Computed values

compound & system & method & remark & d(Si–N) [Å] & d_min(Si–C) [Å] & longest Si–C bond length [Å] & height z (z = 0 at the top heavy atom of the adsorbate-free surface) [Å] \\
\hline
fluorine-terminated m-HfO2(001) with a bridging F density of 7.6 nm⁻² & Si atom (bonded to N and 3 C) of intact adsorbed SiMe3(NMe2), adsorbed at an areal density of 0.95/nm² & r2SCAN+rVV10 & one of several forms of this termination; the surface is metastable, as it has a lower form & 1.84 & 1.86 & 1.88 & 2.7 \\